First-principles data

r2SCAN+rVV10 predicts that TaMoCSe2 (P3m1) has a DOS within ~0.2 eV of EF of 0.404 states/eV per atom. DFT-LDA predicts that TiTaCu2 (Fm-3m) has a DOS within ~0.2 eV of EF of 1.138 states/eV per atom, a mean Fermi velocity ⟨vF⟩ of 2.151 10⁵ m/s, a polycrystalline shear modulus in the Voigt-Reuss-Hill approximation of 30.94 GPa, a polycrystalline Young's modulus (Hill) of 88.00 GPa, an elastic constant C11 of 201.1 GPa and an elastic constant C12 of 182.7 GPa.